Simulation summary

Compound  Symmetry  System  Theory  Remark  Result
ordered In$_{0.5}$Ga$_{0.5}$Se$_{0.5}$Te$_{0.5}$  P3m1, #156  -1.5% biaxial strain in the (0001) plane  r²SCAN+D4+SOC  -  average volume per atom 29.7 Å3/atom
LaAlSeS  Pm  +1.6% biaxial strain in the (001) plane  HISS  without LO-TO splitting  highest phonon wavenumber at q = 0 (without LO–TO splitting) 340 cm⁻¹
K5InO2S  P4/mmm  -  DFT-r2SCAN  -  density of states within about 0.2 eV of the Fermi energy 0.263 states/eV per atom
ordered In$_{0.5}$Al$_{0.5}$Cl$_3$  C2, #5  -  rVV10  -  average volume per atom 24.7 Å3/atom